Computed values

Compound	Symmetry	Case	Functional	Average volume per atom [Å³/atom]
HfTiN2	C2	-1.2% biaxial strain in the (001) plane	DFT (PBEsol)	10.3
Hf5S2Se8	P-3m1	-	optB88-vdW	25.0